DFT results

Na2LaAcSe4 (P2/m) by r²SCAN+rVV10 -> selenium 4p occupation number per atom 4.8, DOS-weighted average of E − E_VBM over occupied Se 4p states -1.16 eV